crystal  symmetry  case  theory  remark  result
TaNbInC  P-3m1  -  r2SCAN  -  calculated band gap 0.00 eV
C<sub>4</sub>H<sub>9</sub>N  P2<sub>1</sub>/c  +4.5% shear, axes [100] and [010]  rVV10  doubtful: the cell isn't fully relaxed  calculated smallest direct gap 3.922 eV
C<sub>14</sub>H<sub>16</sub>Cl<sub>2</sub>N<sub>2</sub>O<sub>6</sub>  P-1  at 0.5 GPa  GW (G₀W₀@r2SCAN)  -  calculated smallest direct gap 4.094 eV
Pt<sub>4</sub>AgPdGe<sub>2</sub>  Cm  -  HSE06  -  calculated band gap 0.00 eV
Ti<sub>6</sub>AlGa<sub>2</sub>N<sub>3</sub>  C2/m  -  HISS+SOC  -  density of states within about 0.4 eV of the Fermi level 0.295 states/eV per atom
C<sub>2</sub>H<sub>6</sub>Zn  P2<sub>1</sub>/c  at 3 GPa  DD-r2SCANH  -  calculated smallest direct gap 7.051 eV
Cr<sub>2</sub>Cu<sub>3</sub>Ge  P6<sub>3</sub>/mmc  -  OFR2  not the ground state  calculated band gap 0.00 eV
ZrTi4Ir  C2/m  +2.25% biaxial strain in the (001) plane  BEEF-vdW  -  volume 17.8 Å³ per atom
Ge<sub>2</sub>Si<sub>3</sub>C<sub>2</sub>  R3m  -  PET-OMat-S (machine-learned potential)  -  bulk modulus 107 GPa
GeSi<sub>7</sub>  Cm  +1.6% biaxial strain in (010), no Poisson relaxation  HSE06@PBE  -  calculated smallest direct gap 1.452 eV
NaSc2AsO6  R3  -  SevenNet-0 (machine-learned potential)  -  volume 11.7 Å³ per atom
BaAgAl<sub>6</sub>  P4/mmm  lattice fixed to that of BaAgZn<sub>6</sub>  PBEsol+D3  -  calculated band gap 0.00 eV
Ti<sub>6</sub>Al<sub>2</sub>O  P-3m1  -  MACE-MPA-0 (machine-learned potential)  without LO-TO splitting  top optical phonon 490 cm⁻¹
Pb<sub>2</sub>Zr<sub>3</sub>O<sub>8</sub>  C2/m  biaxially strained by +1% in the (010) plane  optPBE-vdW  -  calculated band gap 3.33 eV
PtS2F2  C2/m  -  r2SCAN-L  -  density of states within about 0.2 eV of the Fermi level 0.454 states/eV per atom
NbMo<sub>6</sub>  R-3m  biaxially strained by -1.2% in the (0001) plane  r2SCAN  -  density of states within about 0.2 eV of the Fermi level 0.478 states/eV per atom; energy relative to the unstrained cell 5.847 meV/atom; mean in-plane stress, positive in tension -4.709 GPa